Simulation summary

## AgAlSe2O8 in C2/m
r²SCAN results
crystallographic density D_x: 4.489 g cm⁻³
avg. NN distance r_NN: 1.723 Å
a-axis lattice constant: 8.099 Å
length of lattice vector b: 5.315 Å
conventional unit cell angle β: 92.18 °
mean distance between the aluminum site and the 6 closest atoms: 1.897 Å

## CsNaMgO2 in C2/c, no. 15
r²SCAN results
crystallographic density D_x: 4.212 g cm⁻³
avg. NN distance r_NN: 2.272 Å
a-axis lattice constant: 6.571 Å
length of lattice vector b: 10.44 Å
c-axis lattice parameter: 5.578 Å
conventional unit cell angle β: 119.0 °

## Cs2Na2Mg4AsP3 in I4mm, no. 107
r²SCAN results
crystallographic density D_x: 2.872 g cm⁻³
avg. NN distance r_NN: 2.877 Å
a-axis lattice constant: 6.222 Å
c-axis lattice parameter: 17.23 Å
average distance from P to its 4 nearest neighbors: 2.600 Å
average distance from As to its 4 nearest neighbors: 2.750 Å

## Cd2Mg3ZnS6 in Cm, no. 8
HSE results
crystallographic density D_x: 3.323 g cm⁻³
avg. NN distance r_NN: 2.434 Å
a-axis lattice constant: 14.85 Å
length of lattice vector b: 4.035 Å
c-axis lattice parameter: 9.582 Å
conventional unit cell angle β: 104.7 °